* monoclinic ScPtIn2 (C2/m): HSE06 DOS within ~0.4 eV of EF 0.437 states/eV per atom
* WC-type NbN, Ag_Nb center, sublattice concentration 1/27: vdW-DF2 (remark: doubtful: the average over energy may be far from the value at the Fermi level itself, and can even change the other way) DOS within ~0.4 eV of EF 0.165 states/eV per atom
* tetragonal AgCd2AlSe4 (I-42m), (100) face, film 6.0 angstroms in thickness: HSE06 calculated direct band gap 2.228 eV
* CdHgTe2, sheet: PBEsol calculated largest gap near EF 1.344 eV, calculated highest occupied to lowest unoccupied eigenvalue gap 1.344 eV